Simulation summary

a (11-20)-oriented InVSe2 surface (No. 187) (film thickness 8.2 Å) was studied in HISS, where its work function equals 5.02 eV.